Computed values

* OH-terminated a-SiO2, 4.1 OH/nm², etch step (*O)2SiF2 + HF(g) + HF(g) → (*O)SiF3 + *OH + HF(g) (HF breaking the Si-O back bond, with a second HF as the proton's relay), initial bond lengths at one Si site: Si–F 1.58 and 1.58 Å, Si–O 1.59 and 1.61 Å, cell area 1.45 nm²: transition-state theory on ωB97M-V//r²SCAN+rVV10 with a CCSD(T) cluster correction (remark: r2SCAN+rVV10 missed its lab check on barriers; one patch of a glass that a learned potential made; one site of one small amorphous model; the reference surface relaxed to a lower form; the surface is metastable, as it has a lower form) log10 of the surface reaction rate constant in s⁻¹ at 25 °C, from the adsorbed state -5.0, log10 of the surface reaction rate constant in s⁻¹ at 250 °C, from the adsorbed state 1.9, log10 of the surface reaction rate constant in s⁻¹ at 600 °C, from the adsorbed state 5.5
* clean silicon (001) surface with a 2×1 reconstruction, reaction PH2C(CH3)3(g) → PHC(CH3)3* + H* (dissociative adsorption) at neighbouring atoms of two dimers in one row (bare Si and bare Si), surface supercell of 2.36 nm²: transition-state theory on r²SCAN+rVV10 (remark: this method missed its lab check on barriers; the path was followed in a higher electronic state) log10 of the surface reaction rate constant in s⁻¹, starting from the adsorbed state, at 400 °C 9.7, log10 of the surface reaction rate constant in s⁻¹, starting from the adsorbed state, at 600 °C 10.4, log10 of the surface reaction rate constant in s⁻¹, starting from the adsorbed state, at 800 °C 10.9, log10 of the surface reaction rate constant in s⁻¹, starting from the adsorbed state, at 1000 °C 11.3
* clean Si(001)-2×1, reaction Si3H8(g) → SiH(SiH3)2* + H* (dissociative adsorption) at neighbouring atoms of two dimers in one row (bare Ge and bare Ge), 2.36 nm² cell: transition-state theory on HSE06-D3(BJ)//r²SCAN+rVV10 (remark: r2SCAN+rVV10 missed its lab check on barriers; a state with two lone dangling bonds may have a lower, spin-polarized form) log10 of the surface reaction rate constant in s⁻¹, starting from the adsorbed state, at 800 °C 9.7, log10 of the surface reaction rate constant in s⁻¹, starting from the adsorbed state, at 1000 °C 10.1
* H-terminated Si(001)-(2×1) except at the reaction site, reaction Cl* + H* → HCl(g) (recombinative desorption) at neighbouring atoms of two dimers in one row (Si-Cl and C-H), surface supercell of 2.36 nm²: transition-state theory on r²SCAN+rVV10 (remark: this method missed its lab check on barriers; a higher saddle may lie on the way; a lower path may exist; other bonds change too; the products lie above the transition state; the saddle may be that of another motion; the surface rearranged as it relaxed) log₁₀ of the first-order rate constant for barrier crossing at 400 °C, in s⁻¹ -9.5, log₁₀ of the first-order rate constant for barrier crossing at 600 °C, in s⁻¹ -3.8, log₁₀ of the first-order rate constant for barrier crossing at 800 °C, in s⁻¹ -0.2, log₁₀ of the first-order rate constant for barrier crossing at 1000 °C, in s⁻¹ 2.3
* β-Si3N4(0001) with 6.0 × 10¹⁴ NH2/cm² and 6.0 × 10¹⁴ NH/cm², etch step (*N)2SiF2 + HF(g) + iPrOH(g) → (*N)SiF3 + *NH + CH3(CH(CH3)(OH))(g) (HF breaking the Si-N back bond, with iPrOH as the proton's relay; once the site has reacted with 1 HF; the site also has a dative bond to *NH2), in-plane cell area of 1.50 nm²: transition-state theory on rev-vdW-DF2//r²SCAN+rVV10 (remark: r2SCAN+rVV10 missed its lab check on barriers; a lower adsorbed state, with the proton already passed, may exist; a lower path may exist) log10 k (k in s⁻¹, reaction from the adsorbed state, 25 °C) -10.6, log10 k (k in s⁻¹, reaction from the adsorbed state, 250 °C) -0.7, log10 k (k in s⁻¹, reaction from the adsorbed state, 600 °C) 4.6
* bare Ru(0001) surface, reaction SiMe3* → SiMe2* + Me* (further dissociation; following SiMe3(NMe2) → SiMe3* + NMe2*; the grafted Si is bonded to three Ru of the surface), surface supercell of 1.01 nm²: transition-state theory on rev-vdW-DF2//r²SCAN+rVV10 (remark: not checked against measurements) log₁₀ of the first-order rate constant for barrier crossing at 100 °C, in s⁻¹ 10.2, log₁₀ of the first-order rate constant for barrier crossing at 200 °C, in s⁻¹ 10.7, log₁₀ of the first-order rate constant for barrier crossing at 300 °C, in s⁻¹ 11.0, log₁₀ of the first-order rate constant for barrier crossing at 400 °C, in s⁻¹ 11.3